Calculated properties

With r2SCAN+rVV10, we obtain for Ba$_{5}$SnTe$_{6}$ (C2/m) a formation energy of -1.8 eV per atom. With r2SCAN, we obtain for BaCaFeN$_{2}$ (C2/m) a nearest neighbours (Fe–N) of 1.86 Å, a nearest neighbours (Ca–N) of 2.40 Å and a nearest neighbours (Ba–N) of 2.72 Å. Calculations on quadruple perovskite Cu$_{3}$Mn$_{4}$O$_{12}$Pr with r2SCAN+U yield a volume of 10 Å³ per atom. With r2SCAN, we obtain for Ga$_{2}$Y$_{5}$Zn (I4/mcm) a shear modulus of 33.8 GPa, a Young's modulus of 85.0 GPa, a Poisson ratio of 0.26, a density of 5.17 g/cm³, a hydrostatic bulk modulus of 58.3 GPa and a universal anisotropy index of 0.27. With r2SCAN, we obtain for AsGa$_{2}$Ta$_{5}$ (Fmmm) an absorption of a small sphere in water (400 to 700 nm) of 12 μm²/μm³ and an absorption of a small sphere in water (700 to 1350 nm) of 4.5 μm²/μm³. With r2SCAN+rVV10, we obtain for CaSn2F6 (P-1) a shear modulus of 16.7 GPa, a Young's modulus of 41.8 GPa, a Poisson ratio of 0.25, a density of 4.52 g/cm³, a hydrostatic bulk modulus of 27.6 GPa and a universal anisotropy index of 0.97. Calculations on CaO$_{8}$Rh$_{4}$ (R-3m) with r2SCAN yield a theoretical band gap of 0.0 eV. With r2SCAN, we obtain for SrMg8Al4 (I4/mmm) a mean Bader basin volume (Sr) of 21.6 Å³, a mean Bader basin volume (Mg) of 10.5 Å³ and a mean Bader basin volume (Al) of 42.8 Å³. Calculations on Cr$_{2}$Si$_{2}$Yb (I4/mmm) with r2SCAN yield a mean Bader charge (Yb) of 1.46 e, a mean Bader charge (Cr) of 0.46 e and a mean Bader charge (Si) of -1.19 e. With r2SCAN, we obtain for Fe$_{2}$InLa$_{2}$ (Immm) a bulk modulus of 57 GPa. Calculations on La$_{2}$Ni$_{4}$PtSb$_{3}$ (P-4m2) with r2SCAN yield a field gradient Vzz (La) of 0.82 ×10²¹ V/m², a field gradient's asymmetry (La) of 0.20, a quadrupole coupling size (La) of 4.10 MHz and a highest NQR line (La) of 0.875 MHz. With r2SCAN, we obtain for Sr2IrZn2 (C2/m) an interband ε2 (3 eV) of 8.5 and an interband ε2 (5 eV) of 3.8. With r2SCAN+U, we obtain for copper ferrite (P4$_{1}$22) a theoretical band gap of 1.4 eV. With r2SCAN+U+rVV10, we obtain for Cu$_{3}$F$_{12}$NpRb$_{2}$ (C2) an energy above hull of 68 meV/atom, a density of 4.95 g/cm³ and a formation energy with spin-orbit coupling of -2.707 eV/atom. Calculations on Pd$_{4}$Sb$_{3}$Sr$_{2}$Y (P-4m2) with r2SCAN yield a colour CIELAB (L*) of 71, a colour CIELAB (a*) of 2, a colour CIELAB (b*) of 6 and a colour CIELAB (C*) of 7. With HSE06, we obtain for O$_{8}$S$_{2}$TlV (P-3) a theoretical least direct gap of 3.44 eV and a theoretical band gap with spin-orbit coupling of 3.28 eV.